Simulation summary

r²SCAN with half a core hole predicts that an O atom (neighbours In at 2.06 Å (which has 4 O), In at 2.07 Å (4 O), In at 2.17 Å (6 O); 2.48 Å from the defect) at an O vacancy (charge +2; the missing O was bonded to 3 In; nearest metals In at 2.1 Å, In at 2.2 Å, In at 2.4 Å, Ga at 3.2 Å and In at 3.3 Å) in amorphous form of InGaZnO4 (remark: such values missed their lab check; a learned potential made the glass) has a shift of the onset of the O K-edge absorption (relative to the same atom without the defect) of -0.11 eV and a shift of the centroid of the O K-edge absorption (relative to the same atom without the defect) of -0.26 eV.
LAK with a full core hole on r²SCAN geometries gives an O atom (neighbours Ga at 1.83 Å (which has 4 O), Zn at 1.85 Å (3 O), Zn at 2.01 Å (4 O); 2.59 Å from the defect) at an O vacancy (charge 0; the missing O was bonded to 2 Ga and 1 Zn; nearest metals Ga at 1.5 Å, Ga at 1.6 Å, Zn at 2.4 Å, Ga at 3.3 Å and Zn at 3.5 Å) in amorphous indium gallium zinc oxide with an atomic ratio of In:Ga:Zn = 1:3:6 (remark: such values missed their lab check; a learned potential made the glass) a shift of the onset of the O K-edge absorption (relative to the same atom without the defect) of -0.40 eV and a shift of the centroid of the O K-edge absorption (relative to the same atom without the defect) of -0.10 eV.
r²SCAN with a full core hole gives an O atom (of a hydroxyl; neighbours Zn at 2.03 Å (which has 4 O), In at 2.16 Å (5 O), In at 2.41 Å (6 O); H at 1.019 Å; 1.02 Å from the defect) at interstitial H (charge +1; as a hydroxyl; nearest metals Zn at 2.4 Å, Zn at 2.4 Å, In at 2.7 Å, In at 2.8 Å and In at 2.8 Å) in amorphous In-Ga-Zn oxide (In:Ga:Zn = 2:1:3) (remark: such values missed their lab check; a learned potential made the glass) a shift of the onset of the O K-edge absorption (relative to the same atom without the defect) of 1.57 eV and a shift of the centroid of the O K-edge absorption (relative to the same atom without the defect) of 1.40 eV.
r²SCAN with a full core hole predicts that an O atom (neighbours Ga at 1.83 Å (which has 4 O), Zn at 1.86 Å (4 O), In at 2.17 Å (6 O); 2.95 Å from the defect) at an O vacancy (charge 0; the missing O was bonded to 2 In and 1 Zn; nearest metals In at 1.6 Å, In at 2.3 Å, Ga at 2.8 Å, Zn at 2.9 Å and Ga at 3.4 Å) in amorphous indium gallium zinc oxide with an atomic ratio of In:Ga:Zn = 3:2:1 (remark: such values missed their lab check; a learned potential made the glass) has a shift of the onset of the O K-edge absorption (relative to the same atom without the defect) of 0.11 eV and a shift of the centroid of the O K-edge absorption (relative to the same atom without the defect) of 0.19 eV.